trigonal TiHf4NbC6 in P3m1, hafnium-site vanadium (site 1 of 4), 1 in every 16 substituted by DFT (PBEsol) -> DOS within ~0.4 eV of EF 0.224 states/eV per atom
CoPt2Al4 in C2/m by DFT (PBEsol) -> DOS within ~0.4 eV of EF 0.245 states/eV per atom